WMoSe<sub>2</sub>S<sub>2</sub> [P-6m2] | r2SCAN+D4 | energy of formation -0.80 eV per atom
Cs<sub>4</sub>MgBr<sub>6</sub> [R-3c], temperature: 300 | Boltzmann equation in r2SCAN | mean lattice thermal conductivity in r2SCAN at 300 K 0.28 W/(m K) | lattice thermal conductivity in its worst direction at 300 K by the Boltzmann equation in r2SCAN 0.25 W/(m K) | ratio of the best direction's lattice thermal conductivity to the worst's at 300 K by the Boltzmann equation in r2SCAN 1.38 | mean width of the phonons, as a share of their frequency, at 300 K by the Boltzmann equation in r2SCAN 6.8 % | share of the lattice thermal conductivity that is tunnelling between modes at 300 K by the Boltzmann equation in r2SCAN 38 %